Computed values

crystal, case, functional, remark, electronic energy of the intermediate relative to the separated reactants (adduct) [kJ/mol]
hydrolytic cleavage of the germanium–silicon bond of the SiGe model compound Ge(SiH₃)₂F-SiH₃ by H2O in an aqueous medium, "3 further explicit waters, in pure water, associative path", ωB97M-V/SMD//B3LYP-D4, this method missed its lab check; a structure keeps a stray imaginary mode, -25.5